Calculated properties

compound	space group	method	remark	ΔH$_f$ [eV atom⁻¹]
yttrium iron boride (YFeB)	#129	HSE06 hybrid DFT	doubtful: it includes the strain energy of another functional's geometry	-0.08
intermetallic PdIn$_2$	#140	MACE-MPA-0 (machine-learned potential)	-	-0.40
ScGaAl2N4	Pm	RPA@r²SCAN	-	-1.34
TiPt8	I4/mmm	HSE06 hybrid DFT	doubtful: it includes the strain energy of another functional's geometry	-0.54
intermetallic TaW$_2$Mo$_4$	#8	r2SCAN meta-GGA	-	-0.08
intermetallic Ta$_3$Nb$_4$Mn	#123	HSE06 hybrid DFT	doubtful: it includes the strain energy of another functional's geometry	0.18
WAlO4	P21/c	HSE06 hybrid DFT	doubtful: it includes the strain energy of another functional's geometry	-2.34
zirconium aluminum indium nitride (Zr$_6$Al$_2$InN$_3$)	#63	SCAN+rVV10	doubtful: it includes the strain energy of another functional's geometry	-1.28
Sn$_8$Te$_5$S$_3$	#8	r²SCAN+rVV10	-	-0.35
yttrium scandium antimonide (YScSb$_2$)	#164	DFT (PBEsol)	-	-1.04
intermetallic Co$_5$Pt$_3$Ni$_6$	#156	N12	doubtful: it includes the strain energy of another functional's geometry	0.05
zirconium titanium tantalum nitride (Zr$_3$Ti$_2$TaN$_6$)	#12	DFT (PBEsol)	-	-1.77